DFT results

We ran r²SCAN on Sn_Al in FeSi-type PdAl (substitution level 1/16) and found that its unit cell dimension a is 4.892 Å, its mean dopant-site bond length (CN = 7) is 2.687 Å and its relative change in volume per atom is 1.677 %. We ran r²SCAN on famatinite-type Cu3AsSe4 and found that its unit cell dimension a is 5.566 Å and its lattice constant c is 11.05 Å. Experiment gives Cu3AsSe4 (I-42m) a = 5.57, c = 10.957 Å (tetragonal, sphalerite-like). When Sn substituting for Si in NiSiP2 (P3m1) (11.1% Sn) is calculated with r²SCAN, the unit cell dimension a is 3.497 Å, the lattice constant c is 6.420 Å, the mean dopant-site bond length (CN = 4) is 2.500 Å and the relative change in volume per atom is 1.875 %. When Sn_Ga (5-fold site) in LaIrPtGa2 (Cmme, orthorhombic) (substitution level 1/12) is calculated with PBEsol, the unit cell dimension a is 6.108 Å, the unit-cell edge length b is 6.116 Å, the lattice constant c is 10.20 Å, the mean dopant-site bond length (CN = 5) is 2.606 Å and the relative change in volume per atom is 1.429 %.